Compound  Space group  Case  Functional  Remark  Result
CaYO₄  Cm  (010) surface plane, 5.6 Å slab  MACE-MPA-0 (machine-learned potential)  -  surface energy 0.8 J/m2
Zr₃Nb₂MoN₆  P-6m2  -  HSEsol  -  elastic constant C33 624.4 GPa; elastic constant C44 160.9 GPa; Poisson's ratio (Hill average) 0.264
Sr₂HfPbO₆  P2₁/c  -  DFT-PBEsol  -  shear modulus (Hill average) 71.45 GPa; Young's modulus (Hill average) 183.7 GPa; Poisson's ratio (Hill average) 0.286; longitudinal speed of sound in a polycrystal 5.529 km/s; transverse speed of sound in a polycrystal 3.029 km/s
wolframite-type MgMoO4  P2/c  (001) surface, 4.9 Å film  TM  -  ionization potential 7.7 eV
La₂Pt₃PdSn₂  P3m1  (11-20) surface plane, 6.9 Å slab  DFT-r2SCAN  -  work function 3.6 eV
Hf₂ZrTaS₈  Cm  point defect N_S (site 6 of 8), 1 out of 16  r2SCAN+D3(BJ)  doubtful  substitution energy 0.4 eV
Fr4TlF5  I4  O substituting for F (5-fold site), 1 in 15  DFT-r2SCAN  -  substitution energy 3.8 eV
La₂Cu₂O₅  Pbam  (100) surface plane, 10.8 Å slab  DFT-r2SCAN  -  density of states within about 0.2 eV of the Fermi level 0.358 states/eV per atom